Computed values

* Na2CO3 [No. 15]: r2SCAN meta-GGA high-frequency dielectric constant 2.27, wavenumber of the softest optical phonon -49 cm^-1, frequency of the highest optical mode at the Γ point (LO–TO splitting included) 1566 cm^-1
* Rb2WO4 [No. 12]: r2SCAN meta-GGA high-frequency dielectric constant 2.54, lowest optical phonon frequency at Γ 38 cm^-1, frequency of the highest optical mode at the Γ point (LO–TO splitting included) 938 cm^-1, average frequency ω_avg of the polar lattice vibrations 79 cm^-1
* Li2AgAs [No. 63]: r2SCAN meta-GGA high-frequency dielectric constant 16.08
* NaAlF4 [No. 63]: r2SCAN meta-GGA high-frequency dielectric constant 1.83